Calculated properties

Within PBEsol ΔSCF on r2SCAN+rVV10 geometries, a Sn atom (in C3H9O3Sn; bonded to 3 O, and to 2 O of the surface) of the adsorbed product of the step O-H* + Sn(OMe)4 → O-Sn(OMe)3* + MeOH on hydroxylated wurtzite ZnO(0001) (5.6 bridging OH/nm²) (surface coverage 0.92 nm⁻²) (remark: its lab check passed, but had no case like this; the slab has an unscreened polarization field; the slab's own field lowers the top's lines by roughly 0.2 eV against the substrate's; its calibration, in a metal, may not carry over; the product may have lower forms) is found to have a core-level Sn 3d5/2 binding energy (from the vacuum level of the adsorbate-free surface, calibrated to one measured line) of 489.43 eV.